With r2SCAN with HSE06 band edges, we obtain for Sb on Ge's site in Sn7GeO16 in Immm (in the growth that favours it most) (remark: further charges may be stable; Its formation energy is below zero at every Fermi level, so either the crystal takes up this defect in bulk, or a competing phase that would limit it isn't listed) a charge-state +1 formation energy (E$_{F}$ at the VB maximum) of -3.12 eV and a charge-state 0 formation energy (E$_{F}$ at the VB maximum) of -0.30 eV.
With r2SCAN+rVV10, we obtain for Ca3PI3 in I4132 (at 300 K) a 100 × τ$_{4ph}$⁻¹/τ$_{total}$⁻¹ for heat-carrying modes of 6 and an off-diagonal contribution to lattice thermal conductivity in percent of 12.